Within r²SCAN+rVV10, single-layer AlInSe2Te with the α-In2Se3 structure, layer sequence Se–Al–Te–In–Se from the bottom (polar phase with the 4-coordinated metal on the bottom, coherent switching at fixed cell from the state with the 4-fold metal below and 6-fold above, s: path length over all atoms) (remark: not checked against measurements) is found to have a height of the middle anion above the metals' mean at s = 0.38 Å of 0.28 Å, a height of the middle anion above the metals' mean at s = 0.77 Å of 0.25 Å, a height of the middle anion above the metals' mean at s = 1.17 Å of 0.19 Å, a height of the middle anion above the metals' mean at s = 1.55 Å of 0.12 Å, a height of the middle anion above the metals' mean at s = 1.94 Å of 0.04 Å and a height of the middle anion above the metals' mean at s = 2.33 Å of -0.05 Å.